{"formula": "ReLi2P", "sg": "P4/nmm", "xc": "r2SCAN meta-GGA", "energy of formation [eV per atom]": -0.28}
{"formula": "perovskite VGdO3", "xc": "r2SCAN meta-GGA", "energy of formation [eV per atom]": -3.25}
{"formula": "AlLiO2", "sg": "P4_12_12", "xc": "GGA-PBEsol", "energy of formation [eV per atom]": -2.75, "experiment": "formation enthalpy = -1188.7 kJ/mol (γ, 298.15 K, solution calorimetry)"}
{"formula": "TaTeSe", "sg": "Cm", "xc": "rev-vdW-DF2", "energy of formation [eV per atom]": -0.56}
{"formula": "GaIrMg", "sg": "Fdd2", "xc": "r2SCAN meta-GGA", "energy of formation [eV per atom]": -0.46}
{"formula": "BCl3", "sg": "P6_3/m", "xc": "r2SCAN+rVV10", "energy of formation [eV per atom]": -1.17}
{"formula": "Ga6Mn6Zr", "sg": "Amm2", "xc": "r2SCAN meta-GGA", "energy of formation [eV per atom]": -0.24}
{"formula": "Bi2NiTi4", "sg": "I4/mcm", "case": "spin-restricted", "xc": "r2SCAN meta-GGA", "energy of formation [eV per atom]": -0.33}
{"formula": "CuEuAs", "sg": "P6_3/mmc", "xc": "r2SCAN meta-GGA", "energy of formation [eV per atom]": -0.98}
{"formula": "Ni7Ti3B2", "sg": "R-3m", "xc": "r2SCAN meta-GGA", "energy of formation [eV per atom]": -0.40}
{"formula": "BiBa3As", "sg": "Pnma", "xc": "r2SCAN meta-GGA", "energy of formation [eV per atom]": -1.26}
{"formula": "NaMn3O6", "sg": "C2/m", "xc": "r2SCAN+U", "energy of formation [eV per atom]": -1.95}